{"formula": "titanium trisulfide", "case": "point defect S_Ti^{0} in a sheet, 32-atom supercell", "xc": "DFT (r2SCAN)", "remark": "doubtful", "EA [eV]": 5.09}
{"formula": "As1 Cd1 Ge1 P1", "sg": "Cc", "case": "(010) surface plane, film 4.1 angstroms in thickness", "xc": "HSEsol", "EA [eV]": 4.25}
{"formula": "Ag2 Cl6 Te1", "sg": "R-3", "case": "isolated sheet, thickness of 2 layers", "xc": "rev-vdW-DF2", "EA [eV]": 4.69}
{"formula": "Br5 Fr4 Rb1", "sg": "Immm", "case": "(100) surface plane, film 7.7 angstroms in thickness", "xc": "hybrid DFT (HSE06)", "EA [eV]": 1.61}
{"formula": "Cd1 Se4 Te1 Zn4", "sg": "I-4m2", "case": "(100) surface plane, film 8.2 angstroms in thickness", "xc": "DFT (r2SCAN)", "EA [eV]": 3.75}
{"formula": "scandium vanadate", "sg": "P2/c", "case": "(010) surface plane, film 15.6 angstroms in thickness", "xc": "r²SCAN+rVV10", "EA [eV]": 5.58}
{"formula": "Al2Se3", "sg": "P3m1", "case": "sheet, 1 layer", "xc": "r²SCAN+D3(BJ)", "remark": "doubtful", "EA [eV]": 5.02}
{"formula": "Br1 Cl1 O2 Sc2", "sg": "Pmm2", "case": "isolated sheet, 1L nanosheet", "xc": "r²SCAN+D3(BJ)", "remark": "doubtful", "EA [eV]": 3.94}
{"formula": "Zn5S2SeTe2", "sg": "I-4m2", "case": "(100) surface, 8.1 Å film", "xc": "hybrid DFT (HSE06)", "EA [eV]": 3.36}
{"formula": "lead dioxide", "sg": "Pnnm", "case": "(010) surface plane, film 12.5 angstroms in thickness", "xc": "DFT (PBEsol)", "EA [eV]": 7.37}
{"formula": "zinc hexafluorostannate", "sg": "R-3", "case": "(10-10) surface plane, film 7.6 angstroms in thickness", "xc": "WC", "EA [eV]": 6.24}
{"formula": "barium chromate", "sg": "I41/amd", "case": "(100) surface plane, film 3.9 angstroms in thickness", "xc": "DFT (r2SCAN)", "EA [eV]": 3.97}
{"formula": "Cd1 Hg4 S2 Se3", "sg": "Imm2", "case": "(100) surface plane, film 6.4 angstroms in thickness", "xc": "HISS", "EA [eV]": 4.31}
{"formula": "Bi1 Cu1 Se1 Te1", "sg": "R-3m", "case": "isolated sheet, 1L nanosheet", "xc": "r²SCAN+rVV10", "EA [eV]": 4.57}
{"formula": "Sn5GeS6", "case": "sheet", "xc": "DFT (PBEsol)", "remark": "doubtful", "EA [eV]": 3.16}
{"formula": "pyrite-type zinc peroxide", "case": "(001) surface plane, film 7.3 angstroms in thickness", "xc": "DFT (r2SCAN)", "EA [eV]": 3.03}
{"formula": "Au2 Cs1 P1", "sg": "Cmcm", "case": "(010) surface plane, film 7.2 angstroms in thickness", "xc": "DFT (r2SCAN)", "EA [eV]": 1.86}
{"formula": "Mg3 S1 Se2", "sg": "Immm", "case": "(100) surface plane, film 5.7 angstroms in thickness", "xc": "EV93", "EA [eV]": 3.63}
{"formula": "Pb4CdS3Se2", "sg": "I4mm", "case": "(100) surface, 4.2 Å film", "xc": "hybrid DFT (HSE06)", "EA [eV]": 3.06}
{"formula": "In1 N6 Sc2 Y3", "sg": "Cmmm", "case": "(010) surface plane, film 14.2 angstroms in thickness", "xc": "DFT-LDA", "EA [eV]": 3.22}
{"formula": "LiCNS", "sg": "Pnma", "case": "(010) surface, 7.3 Å film", "xc": "DFT (r2SCAN)", "remark": "doubtful: the cells may differ in a second way, such as a distortion that only some of them made, so their differences needn't come from the stated change", "EA [eV]": 1.91}
{"formula": "LuTlS2", "sg": "R-3m", "case": "(11-20) surface, 3.9 Å film", "xc": "hybrid DFT (HSE06)", "EA [eV]": 2.84}
{"formula": "Li2SrAsH", "sg": "Cmcm", "case": "(100) surface, 6.3 Å film", "xc": "SG4", "EA [eV]": 2.37}
{"formula": "scandium(III) telluride", "sg": "C2/c", "case": "(010) surface plane, film 6.1 angstroms in thickness", "xc": "hybrid DFT (HSE06)", "EA [eV]": 3.61}
{"formula": "Pb5 S3 Se2", "sg": "C2/m", "case": "(100) surface plane, film 12.2 angstroms in thickness", "xc": "r²SCAN+SOC", "EA [eV]": 4.16}
{"formula": "Cu1 Sb1 Sr1", "sg": "P63/mmc", "case": "(11-20) surface plane, film 6.7 angstroms in thickness", "xc": "hybrid DFT (HSE06)", "EA [eV]": 3.20}
{"formula": "Br1 Po1 Rh1", "sg": "C2/m", "case": "isolated sheet, 1L nanosheet", "xc": "BEEF-vdW", "EA [eV]": 4.32}
{"formula": "Al1 C1 O1 Y1", "sg": "P63mc", "case": "(11-20) surface plane, film 8.6 angstroms in thickness", "xc": "r²SCAN+D3(BJ)", "EA [eV]": 1.96}
{"formula": "TeO2", "sg": "Ima2", "case": "(100) surface, 10.4 Å film", "xc": "hybrid DFT (HSE06)", "remark": "doubtful: the cells may differ in a second way, such as a distortion that only some of them made, so their differences needn't come from the stated change", "EA [eV]": 3.82}
{"formula": "tetragonal double perovskite Cs2AgAuCl6", "case": "(100) surface plane, film 7.2 angstroms in thickness", "xc": "DFT (PBEsol)", "EA [eV]": 4.99}
{"formula": "In2Ga2SSe3", "sg": "Pm", "case": "sheet, 2 layers", "xc": "DFT (r2SCAN)", "remark": "doubtful", "EA [eV]": 4.36}
{"formula": "α-UO3", "sg": "P-3m1", "case": "(10-10) surface, 13.0 Å film", "xc": "hybrid DFT (HSE06)", "EA [eV]": 5.29}